Simulation summary

Task: estimate the rSCAN result for TiAuAl (F-43m, no. 216).
Answer: hole effective mass (harmonic mean over directions) 1.669 m₀